Calculated properties

Formula	Space group	Case	Functional	DOS near E$_F$ (about ±0.4 eV) [states/eV per atom]
CNb$_2$O	R$\bar{3}$m, No. 166	neutral O monovacancy, 28-atom cell	DFT-PBEsol	0.363
Hf$_4$SnZr$_3$	Pmm2, No. 25	-	DFT-PBEsol	0.990
CaCdGe$_2$Li$_4$	R$\bar{3}$m, No. 166	In substituting for Ca, 1 in 4	vdW-DF-cx	0.256
C$_2$SiTa	P$\bar{4}$m2, No. 115	-	DFT (LDA)	0.519